Relaxed structures from a DFT study of interstitial Ga at the 90° Shockley partial in Si (Fd-3m)

They can include metastable forms and reference structures, such as a clean host or a free molecule. Learned potentials proposed many of the starting structures, and made any amorphous part.

The defect in the dipole's cell (GaSi576, charge -1), relaxed in r2SCAN:
577
Lattice="18.8433 -18.9121 -0.0004 21.0148 18.9121 -0.0003 0 0 15.3992" pbc="T T T"
Si 16.458 -12.995 0.037
Si 23.084 -12.99 0.045
Si 18.671 -12.202 0.036
Si 25.255 -12.153 0.042
Si 11.927 -9.859 0.026
Si 18.638 -9.843 -0.001
Si 25.225 -9.819 -0.002
Si 7.473 -6.66 0.046
Si 9.704 -5.792 0.044
Si 31.818 -2.902 0.045
Si 30.704 5.808 0.012
Si 32.947 6.653 0.038
Si 26.252 9.052 0.003
Si 28.491 9.853 0.028
Si 15.166 12.188 0.031
Si 21.757 12.207 0.029
Si 17.354 12.987 0.02
Si 23.971 12.996 0.041
Si 17.273 15.332 0.049
Si 21.01 -16.152 0.09
Si 16.538 -15.356 0.073
Si 9.695 -3.375 0.065
Si 5.073 -2.749 0.099
Si 38.088 -0.406 0.1
Si 35.884 0.391 0.128
Si 35.34 2.717 0.091
Si 8.646 2.9 0.13
Si 4.341 3.569 0.097
Si 23.878 15.356 0.077
Si 19.453 16.144 0.064
Si 4.748 -0.392 0.25
Si 2.494 0.403 0.172
Si 9.092 0.621 0.528
Si 32.961 0.673 0.953
Si 11.358 0.63 1.427
Si 28.8 -0.49 1.697
Si 15.734 -0.398 1.701
Si 26.44 -3.565 1.85
Si 13.144 -3.477 1.826
Si 19.887 -3.545 1.844
Si 28.654 -2.841 1.849
Si 15.443 -2.744 1.827
Si 22.119 -2.738 1.843
Si 22.364 -0.385 1.798
Si 17.993 0.393 1.771
Si 24.608 0.406 1.772
Si 18.276 2.743 1.827
Si 11.773 2.913 1.788
Si 20.512 3.547 1.845
Si 13.987 3.599 1.81
Si 14.05 5.938 1.85
Si 15.288 -9.848 1.924
Si 21.945 -9.843 1.924
Si 28.52 -9.79 1.877
Si 17.519 -9.06 1.918
Si 24.14 -9.032 1.918
Si 30.736 -6.776 1.879
Si 17.552 -6.697 1.881
Si 24.16 -6.686 1.886
Si 13.08 -5.859 1.879
Si 19.783 -5.904 1.878
Si 26.364 -5.907 1.871
Si 24.949 2.748 1.854
Si 31.875 2.679 1.918
Si 27.251 3.479 1.864
Si 20.626 5.906 1.876
Si 27.327 5.858 1.899
Si 29.59 6.617 1.949
Si 16.256 6.706 1.871
Si 22.859 6.697 1.888
Si 9.686 6.806 1.867
Si 16.278 9.051 1.906
Si 22.896 9.06 1.919
Si 11.904 9.819 1.877
Si 25.128 9.844 1.931
Si 18.477 9.851 1.915
Si 18.444 12.205 1.949
Si 17.694 -16.147 1.997
Si 19.89 -15.352 2.006
Si 13.082 -13.029 1.976
Si 19.786 -12.995 1.966
Si 15.311 -12.219 1.954
Si 21.983 -12.198 1.964
Si 10.809 -9.034 1.952
Si 10.824 -6.628 1.956
Si 6.319 -5.889 1.976
Si 32.904 -5.93 1.955
Si 32.848 -3.582 2.018
Si 6.249 -3.516 2.012
Si 35.018 -2.789 1.974
Si 8.468 -2.651 2.026
Si 34.757 -0.449 1.999
Si 5.441 2.769 2.032
Si 34.148 3.503 2.004
Si 7.567 3.664 2.042
Si 7.508 5.996 1.972
Si 29.605 9.023 1.953
Si 25.107 12.215 1.961
Si 20.643 12.997 1.96
Si 20.546 15.352 1.996
Si 22.741 16.149 2.01
Si 1.43 -0.401 2.095
Si 39.042 0.407 2.07
Si 5.815 0.422 2.198
Ga 30.96 0.324 2.345
Si 8.092 -0.312 2.386
Si 12.371 -0.305 3.423
Si 27.793 0.323 3.649
Si 14.662 0.405 3.601
Si 12.023 -2.648 3.743
Si 19.057 -0.402 3.71
Si 25.573 -0.403 3.729
Si 21.303 0.407 3.731
Si 14.992 2.749 3.727
Si 10.772 3.762 3.739
Si 18.63 -9.85 3.848
Si 25.22 -9.825 3.847
Si 14.161 -9.058 3.845
Si 20.843 -9.056 3.843
Si 27.416 -9.048 3.804
Si 14.192 -6.675 3.809
Si 20.869 -6.699 3.809
Si 27.413 -6.73 3.795
Si 29.631 -6.05 3.792
Si 16.445 -5.907 3.801
Si 23.08 -5.897 3.807
Si 29.624 -3.745 3.784
Si 16.543 -3.544 3.76
Si 23.172 -3.544 3.775
Si 18.802 -2.755 3.766
Si 25.386 -2.758 3.769
Si 28.335 2.647 3.803
Si 21.592 2.757 3.771
Si 17.213 3.538 3.755
Si 23.852 3.548 3.782
Si 17.32 5.895 3.791
Si 23.963 5.909 3.812
Si 10.778 6.068 3.78
Si 12.996 6.745 3.78
Si 19.535 6.696 3.804
Si 26.218 6.676 3.826
Si 12.999 9.065 3.801
Si 19.57 9.054 3.836
Si 15.194 9.847 3.83
Si 21.786 9.847 3.848
Si 21.01 -16.153 3.938
Si 16.546 -15.361 3.915
Si 16.448 -13 3.884
Si 23.082 -12.993 3.894
Si 18.664 -12.21 3.884
Si 25.253 -12.158 3.891
Si 11.921 -9.86 3.877
Si 7.475 -6.661 3.895
Si 9.705 -5.793 3.893
Si 9.697 -3.376 3.914
Si 5.074 -2.75 3.949
Si 35.34 2.757 3.93
Si 30.693 3.359 3.9
Si 4.341 3.567 3.946
Si 30.7 5.784 3.893
Si 32.934 6.653 3.893
Si 26.251 9.055 3.854
Si 28.492 9.852 3.878
Si 15.16 12.185 3.865
Si 21.757 12.206 3.88
Si 17.34 13 3.877
Si 23.972 12.995 3.891
Si 17.248 15.351 3.915
Si 23.878 15.355 3.927
Si 19.422 16.162 3.92
Si 31.748 -2.872 3.983
Si 37.917 -0.394 3.976
Si 2.502 0.403 4.021
Si 35.636 0.401 4
Si 8.647 2.899 3.979
Si 4.753 -0.393 4.099
Si 9.095 0.621 4.377
Si 31.132 -0.664 4.504
Si 11.359 0.631 5.276
Si 28.926 -0.666 5.424
Si 15.733 -0.397 5.554
Si 17.991 0.393 5.629
Si 11.773 2.913 5.638
Si 28.517 -9.793 5.727
Si 30.731 -6.781 5.725
Si 17.551 -6.697 5.732
Si 24.142 -6.711 5.736
Si 26.343 -5.95 5.72
Si 13.081 -5.859 5.729
Si 19.782 -5.906 5.731
Si 26.378 -3.622 5.7
Si 13.145 -3.477 5.677
Si 19.885 -3.547 5.699
Si 28.58 -2.948 5.691
Si 15.443 -2.744 5.679
Si 22.116 -2.741 5.702
Si 22.343 -0.387 5.673
Si 24.577 0.413 5.667
Si 18.275 2.742 5.679
Si 24.94 2.754 5.713
Si 20.511 3.547 5.699
Si 27.242 3.494 5.724
Si 13.986 3.599 5.66
Si 14.049 5.938 5.7
Si 20.625 5.906 5.727
Si 16.255 6.707 5.717
Si 22.859 6.698 5.741
Si 9.684 6.803 5.717
Si 16.277 9.052 5.749
Si 11.9 9.815 5.725
Si 17.692 -16.148 5.846
Si 13.086 -13.021 5.819
Si 19.781 -13 5.814
Si 15.314 -12.216 5.805
Si 21.978 -12.205 5.813
Si 21.937 -9.853 5.774
Si 15.289 -9.845 5.775
Si 17.52 -9.06 5.768
Si 10.809 -9.031 5.804
Si 24.13 -9.05 5.769
Si 10.824 -6.626 5.807
Si 32.915 -5.983 5.806
Si 6.32 -5.889 5.825
Si 34.985 -2.762 5.846
Si 27.324 5.869 5.754
Si 7.507 5.995 5.822
Si 29.587 6.628 5.807
Si 29.604 9.032 5.807
Si 22.897 9.06 5.77
Si 25.129 9.844 5.783
Si 18.476 9.852 5.762
Si 18.441 12.205 5.795
Si 25.109 12.215 5.811
Si 20.64 13.002 5.804
Si 20.54 15.358 5.838
Si 19.89 -15.355 5.853
Si 32.856 -3.654 5.867
Si 6.251 -3.517 5.86
Si 8.47 -2.651 5.874
Si 1.414 -0.401 5.922
Si 39.016 0.405 5.891
Si 31.946 2.665 5.853
Si 5.442 2.769 5.88
Si 34.171 3.521 5.851
Si 7.568 3.664 5.891
Si 22.737 16.15 5.854
Si 34.591 -0.418 5.964
Si 5.821 0.423 6.045
Si 8.096 -0.312 6.235
Si 32.311 0.334 6.195
Si 12.369 -0.305 7.272
Si 28.011 0.297 7.41
Si 25.719 -0.4 7.529
Si 14.658 0.406 7.452
Si 27.42 -6.728 7.647
Si 29.641 -6.051 7.646
Si 29.639 -3.748 7.623
Si 16.543 -3.543 7.612
Si 23.185 -3.534 7.631
Si 18.802 -2.754 7.621
Si 25.404 -2.747 7.62
Si 12.023 -2.648 7.592
Si 19.054 -0.401 7.571
Si 21.3 0.408 7.601
Si 28.384 2.649 7.624
Si 14.989 2.75 7.578
Si 21.592 2.758 7.626
Si 17.211 3.539 7.604
Si 23.853 3.549 7.641
Si 10.771 3.762 7.589
Si 17.318 5.896 7.638
Si 10.777 6.067 7.631
Si 12.995 6.746 7.63
Si 16.455 -12.993 7.736
Si 23.083 -12.992 7.744
Si 18.67 -12.205 7.734
Si 25.254 -12.157 7.741
Si 11.926 -9.855 7.727
Si 18.634 -9.845 7.698
Si 25.223 -9.824 7.698
Si 14.165 -9.054 7.697
Si 20.848 -9.052 7.694
Si 27.419 -9.047 7.657
Si 7.474 -6.657 7.747
Si 14.193 -6.673 7.66
Si 20.877 -6.693 7.661
Si 16.446 -5.906 7.653
Si 23.089 -5.89 7.658
Si 9.705 -5.791 7.744
Si 30.711 5.792 7.739
Si 23.962 5.911 7.666
Si 19.533 6.697 7.653
Si 26.218 6.677 7.682
Si 32.945 6.658 7.742
Si 12.998 9.067 7.652
Si 19.569 9.055 7.683
Si 26.252 9.056 7.707
Si 15.199 9.832 7.682
Si 21.784 9.85 7.695
Si 28.491 9.858 7.73
Si 15.171 12.163 7.721
Si 21.756 12.209 7.724
Si 17.344 13 7.723
Si 23.971 12.997 7.737
Si 21.011 -16.153 7.785
Si 16.557 -15.353 7.767
Si 9.697 -3.375 7.764
Si 31.773 -2.879 7.797
Si 5.074 -2.749 7.794
Si 37.962 -0.394 7.823
Si 35.36 2.755 7.777
Si 8.646 2.9 7.829
Si 30.723 3.377 7.752
Si 4.343 3.568 7.794
Si 17.25 15.352 7.761
Si 23.879 15.357 7.772
Si 19.428 16.158 7.768
Si 4.751 -0.392 7.937
Si 2.497 0.403 7.851
Si 35.705 0.398 7.851
Si 31.342 -0.595 8.193
Si 9.097 0.622 8.226
Si 11.359 0.632 9.126
Si 29.107 -0.6 9.248
Si 15.726 -0.397 9.406
Si 26.439 -3.573 9.546
Si 13.143 -3.476 9.527
Si 28.659 -2.886 9.532
Si 15.441 -2.743 9.529
Si 22.412 -0.387 9.506
Si 17.981 0.397 9.481
Si 24.683 0.397 9.487
Si 18.271 2.746 9.53
Si 11.773 2.913 9.488
Si 13.985 3.601 9.511
Si 20.506 3.551 9.549
Si 15.293 -9.841 9.626
Si 21.948 -9.842 9.624
Si 28.519 -9.792 9.579
Si 17.524 -9.056 9.619
Si 24.143 -9.032 9.619
Si 30.735 -6.779 9.582
Si 17.556 -6.693 9.583
Si 24.166 -6.688 9.586
Si 32.922 -5.985 9.647
Si 13.081 -5.858 9.58
Si 19.787 -5.901 9.582
Si 26.371 -5.913 9.57
Si 19.894 -3.542 9.55
Si 22.129 -2.736 9.554
Si 24.969 2.745 9.554
Si 27.275 3.469 9.564
Si 14.048 5.94 9.551
Si 20.622 5.909 9.576
Si 27.336 5.853 9.598
Si 16.256 6.701 9.569
Si 22.855 6.701 9.59
Si 9.685 6.804 9.569
Si 16.282 9.042 9.601
Si 22.895 9.063 9.618
Si 11.902 9.817 9.579
Si 18.478 9.85 9.611
Si 25.126 9.849 9.631
Si 18.447 12.203 9.641
Si 17.704 -16.142 9.697
Si 19.899 -15.348 9.703
Si 13.095 -13.02 9.669
Si 19.79 -12.992 9.664
Si 15.321 -12.211 9.657
Si 21.986 -12.196 9.663
Si 10.812 -9.03 9.655
Si 10.825 -6.625 9.657
Si 6.318 -5.884 9.674
Si 32.867 -3.657 9.697
Si 6.25 -3.513 9.708
Si 35 -2.764 9.693
Si 8.469 -2.65 9.723
Si 39.059 0.412 9.732
Si 31.969 2.654 9.699
Si 5.441 2.769 9.73
Si 34.188 3.521 9.695
Si 7.567 3.664 9.741
Si 7.507 5.996 9.673
Si 29.593 6.627 9.654
Si 29.606 9.032 9.654
Si 25.107 12.218 9.659
Si 20.645 12.999 9.653
Si 20.549 15.354 9.685
Si 22.744 16.15 9.701
Si 1.442 -0.399 9.767
Si 34.681 -0.409 9.81
Si 5.82 0.423 9.888
Si 32.416 0.322 9.998
Si 8.095 -0.311 10.081
Si 12.365 -0.304 11.124
Si 28.136 0.276 11.311
Si 14.653 0.407 11.303
Si 12.02 -2.648 11.443
Si 19.069 -0.4 11.406
Si 25.797 -0.388 11.387
Si 21.324 0.406 11.423
Si 14.988 2.75 11.428
Si 10.77 3.761 11.439
Si 18.641 -9.84 11.548
Si 25.228 -9.817 11.548
Si 14.167 -9.051 11.547
Si 20.854 -9.045 11.544
Si 27.423 -9.036 11.507
Si 14.194 -6.67 11.509
Si 20.886 -6.686 11.51
Si 27.428 -6.715 11.498
Si 29.646 -6.028 11.499
Si 16.448 -5.904 11.502
Si 23.101 -5.88 11.507
Si 29.663 -3.72 11.483
Si 16.545 -3.541 11.461
Si 23.211 -3.524 11.478
Si 18.805 -2.752 11.468
Si 25.436 -2.728 11.469
Si 28.406 2.642 11.481
Si 21.598 2.758 11.467
Si 17.209 3.542 11.457
Si 23.859 3.546 11.476
Si 17.317 5.899 11.494
Si 23.964 5.909 11.508
Si 10.777 6.067 11.481
Si 12.994 6.747 11.482
Si 19.533 6.698 11.504
Si 26.219 6.676 11.519
Si 12.998 9.069 11.505
Si 19.57 9.054 11.533
Si 15.201 9.829 11.529
Si 21.785 9.847 11.546
Si 21.013 -16.149 11.637
Si 16.569 -15.347 11.619
Si 16.464 -12.988 11.586
Si 23.086 -12.988 11.594
Si 18.677 -12.199 11.584
Si 25.257 -12.151 11.592
Si 11.929 -9.855 11.577
Si 7.472 -6.654 11.593
Si 9.703 -5.79 11.593
Si 9.694 -3.374 11.615
Si 31.807 -2.88 11.626
Si 5.076 -2.749 11.645
Si 35.377 2.758 11.626
Si 30.738 3.377 11.592
Si 4.344 3.571 11.645
Si 30.72 5.793 11.582
Si 32.953 6.658 11.592
Si 26.251 9.057 11.55
Si 28.489 9.862 11.574
Si 15.177 12.158 11.563
Si 21.759 12.205 11.574
Si 17.352 12.991 11.57
Si 23.973 12.996 11.588
Si 17.265 15.342 11.603
Si 23.882 15.355 11.622
Si 19.441 16.155 11.614
Si 38.025 -0.392 11.661
Si 2.517 0.408 11.698
Si 35.797 0.412 11.68
Si 8.645 2.9 11.679
Si 4.762 -0.391 11.786
Si 31.431 -0.59 11.94
Si 9.088 0.621 12.078
Si 11.353 0.63 12.978
Si 29.22 -0.572 13.232
Si 15.732 -0.397 13.25
Si 22.404 -0.384 13.341
Si 17.991 0.395 13.32
Si 24.666 0.403 13.307
Si 11.771 2.912 13.339
Si 28.52 -9.788 13.428
Si 30.734 -6.765 13.435
Si 17.557 -6.692 13.431
Si 24.173 -6.679 13.436
Si 13.081 -5.857 13.429
Si 19.79 -5.899 13.429
Si 26.379 -5.897 13.421
Si 26.462 -3.553 13.4
Si 13.143 -3.476 13.376
Si 19.898 -3.54 13.395
Si 28.685 -2.855 13.401
Si 15.441 -2.743 13.377
Si 22.135 -2.734 13.395
Si 18.277 2.744 13.377
Si 24.961 2.749 13.394
Si 20.513 3.549 13.394
Si 27.259 3.485 13.394
Si 13.985 3.599 13.361
Si 14.049 5.938 13.401
Si 20.625 5.908 13.425
Si 27.33 5.863 13.438
Si 16.254 6.709 13.423
Si 22.859 6.698 13.437
Si 9.685 6.807 13.418
Si 11.901 9.828 13.43
Si 13.102 -13.024 13.519
Si 19.791 -12.99 13.516
Si 15.324 -12.21 13.507
Si 21.988 -12.192 13.513
Si 15.295 -9.84 13.475
Si 21.951 -9.837 13.474
Si 17.526 -9.055 13.468
Si 10.812 -9.03 13.502
Si 24.146 -9.025 13.469
Si 10.824 -6.625 13.506
Si 32.93 -5.992 13.49
Si 6.318 -5.888 13.526
Si 32.89 -3.671 13.528
Si 35.023 -2.775 13.533
Si 31.977 2.655 13.529
Si 34.194 3.516 13.548
Si 7.508 5.997 13.523
Si 29.587 6.641 13.487
Si 29.603 9.039 13.496
Si 16.277 9.054 13.459
Si 22.896 9.06 13.468
Si 18.479 9.847 13.462
Si 25.128 9.844 13.481
Si 18.449 12.197 13.491
Si 25.107 12.215 13.511
Si 20.648 12.993 13.503
Si 20.555 15.346 13.533
Si 17.702 -16.14 13.556
Si 19.897 -15.346 13.556
Si 6.248 -3.515 13.561
Si 8.467 -2.65 13.575
Si 1.468 -0.397 13.613
Si 34.803 -0.413 13.622
Si 39.101 0.419 13.574
Si 5.44 2.77 13.582
Si 7.567 3.665 13.591
Si 22.748 16.149 13.551
Si 32.575 0.344 13.718
Si 5.811 0.423 13.747
Si 8.088 -0.312 13.937
Si 12.368 -0.305 14.972
Si 27.982 0.334 15.091
Si 14.66 0.405 15.15
Si 25.705 -0.378 15.24
Si 27.42 -6.718 15.348
Si 16.446 -5.905 15.35
Si 29.664 -3.721 15.343
Si 16.544 -3.542 15.308
Si 23.202 -3.526 15.325
Si 18.803 -2.753 15.313
Si 25.423 -2.728 15.316
Si 12.021 -2.648 15.292
Si 31.214 -0.66 15.325
Si 19.064 -0.401 15.251
Si 21.314 0.407 15.264
Si 14.991 2.749 15.277
Si 28.358 2.671 15.321
Si 21.597 2.757 15.316
Si 17.213 3.54 15.304
Si 23.859 3.544 15.325
Si 10.771 3.763 15.289
Si 17.319 5.897 15.341
Si 10.778 6.068 15.33
Si 12.996 6.748 15.33
Si 14.164 -9.054 15.395
Si 20.851 -9.046 15.393
Si 27.42 -9.039 15.356
Si 14.193 -6.673 15.358
Si 20.882 -6.688 15.358
Si 29.634 -6.029 15.358
Si 23.095 -5.881 15.355
Si 30.688 3.403 15.387
Si 23.965 5.907 15.359
Si 19.535 6.697 15.354
Si 26.221 6.671 15.371
Si 13 9.069 15.352
Si 19.57 9.055 15.386
Si 21.786 9.848 15.397
Si 15.195 9.85 15.39
